Simulation summary

crystal, case, functional, remark, standard deviation of the initial-state Ga 2p core-level shift across atoms [eV]
amorphous Al2O3 on amorphous In3GaZn2O8, mean line of the regular Ga atoms inside the amorphous In3GaZn2O8 in a stack, PBEsol on HSE06 geometries, one small model of the interface, 0.24
HfO2 on GaAs(110), mean line of the regular Ga atoms inside the GaAs in a stack, PBEsol on HSE06 geometries, one small model of the interface, 0.05